Within r²SCAN with HSE06 band edges, substitutional Pd on the In site (Pd_In) in cubic Al₃InP₄ [No. 215] (an ordered alloy) (remark: such peaks were too low in GaN) is found to have an E_em (radiative e⁻ capture, initial charge 0) of 1.00 eV.